Simulation summary

Q: What does PBE give for orthorhombic SnGeHf2O8 (space group Cmm2, no. 35) (at 6 GPa)?
A: The average volume per atom is 11.7 A^3/atom.